Task: estimate the SevenNet-0 (machine-learned potential) result for CrMo₂Sc (P2/m).
Answer: V/N 16.3 Å3/atom

Task: estimate the r²SCAN+rVV10 result for N₂NiPb₂ (I4/mmm).
Answer: density of states within about 0.2 eV of the Fermi energy 0.669 states/eV per atom

Task: estimate the PET-OMat-S (machine-learned potential) result for C₂SiZr (R3m).
Answer: formation energy per atom 0.03 eV per atom

Q: What does PBE give for Na2CuF4 (P21/c) (+2% uniaxial strain along [010]) (remark: doubtful)?
A: The conduction-band effective mass is 5.17 mₑ.

Task: estimate the PBE result for In₂NaSr (Fm3̄m) (-0.8% [110] uniaxial strain).
Answer: V/N 30.5 Å3/atom

Task: estimate the MACE-MPA-0 (machine-learned potential) result for Ga5AlN4P2 (Cm) (+2% biaxial strain in the (001) plane).
Answer: E_strained − E_unstrained 5.621 meV per atom and average in-plane stress (tensile positive) 3.123 GPa

Q: What does PBE give for AgO₃W (Pm3̄m)?
A: The lowest Γ-point phonon frequency excluding acoustic modes (imaginary reported as negative) is 89.05 cm^-1.

Q: What does HSE06@PBE give for Se₄SnZr (I4̄) (+3% (001) biaxial strain)?
A: The calculated minimum vertical band gap is 2.160 eV.

Q: What does PBEsol give for CoRh (P2₁/m) (at the lattice parameters of CoFe)?
A: The mean nearest-neighbour distance is 2.364 angstrom and the average Rh-site bond length (8 nearest neighbors) is 2.462 angstrom.

Task: estimate the vdW-DF2 result for HNiSnSr (P4/nmm) (+2.4% biaxial (100) strain at constant perpendicular cell length).
Answer: density of states within about 0.2 eV of the Fermi energy 0.343 states/eV per atom

Q: What does PBE give for Co3Pt2Ni3 (P-4m2) (remark: doubtful: it includes the strain energy of another functional's geometry)?
A: The formation energy per atom is -0.02 eV per atom.

Q: What does HSE06@PBE give for Ge₂O₃Zn (P4mm) (at the lattice parameters of Sn₂ZnO₃)?
A: The calculated band gap is 2.21 eV.